First-principles data

neutral aqueous hydrolysis of Si(OSiH$_3$)F$_2$–OSiH$_3$ (a cluster mimicking SiO$_2$) at the Si–O bond, model with 4 extra explicit waters, reacting associatively in pure water
functional: ωB97M-V/C-PCM//B3LYP-D4
remark: this method missed its lab check
Gibbs energy barrier at 25 °C (largest rise from the reactants or any minimum reached first): 55.1 kJ/mol
log10 of the Eyring rate per bond in s⁻¹ (25 °C, in pure water): 3.1